Simulation summary

| compound | space group | case | method | result | measured |
|---|---|---|---|---|---|
| B₅C₃₆N₅ | P1 | - | derived from diffusion Monte Carlo on cohesion (with LDA's fixed nodes) and from the RPA on formation and cohesion (on r2SCAN's orbitals) | RPA underestimate of E_coh 0.48 eV/atom | - |
| Er₂Mn₂O₇ | Fd-3m | transition: Curie | r2SCAN+U fit to orders, Monte Carlo | Curie temperature from energy mapping 55 K | Curie temperature 35 K (pyrochlore) |
| Mg₂GeSiO₆ | I4₁/acd | treated as non-magnetic | r2SCAN+U+rVV10 | volume per atom 10 A^3/atom | - |
| MgFe2Ni3Sb3 | I-4m2 | - | DFT-r2SCAN | maximum local moment m_max 3.30 Bohr magnetons; J_s 0.00 T; unsigned degree of spin polarisation at E_F 0.00 %; energy of the lowest non-ferromagnetic order relative to the ferromagnetic state -24 meV per magnetic atom | - |
| MoGa2Si | Cmcm | - | DFT-r2SCAN | volume per atom 16 A^3/atom | - |
| MgZn3Se4 | Pmn21 | - | DFT-r2SCAN | shear modulus G 25 GPa; Young's modulus E 66 GPa | - |
| P₂O₅ | I-4 | - | DFT-r2SCAN | theoretical lowest direct bandgap 6.13 eV | - |
| Bi | R-3c | - | DFT-PBEsol | shear modulus G 14 GPa; Young's modulus E 37 GPa | Bi (R-3m): shear modulus 12 GPa; Bi (rhomboedrisch, R-3m): Young's modulus 33 GPa |